Computed values

With DFT-HSE06, we obtain for a native silicon interstitial in alpha-quartz SiO₂ (P3₂21) (charge +3, spin 1/2, about C1 symmetry, nucleus: O with 2 Si at 1.62 to 1.65 Å, 2.53 Å from the atom with the most spin) (remark: this charge is never the stable one) a l = 1 component of the spin population in the atom's PAW sphere of 0.061 electrons.

Calculations on a complex of an indium dopant on a hafnium site and a vacancy on the oxygen sublattice in monoclinic HfO₂ (charge +2, spin 1/2, on the O site with 3 Hf at a mean 2.08 Å, about C1 symmetry, nucleus: O with 3 Hf at 2.04 to 2.20 Å, 2.5 Å from the atom with the most spin) with DFT-HSE06 yield a l = 1 component of the spin population in the atom's PAW sphere of 0.118 electrons.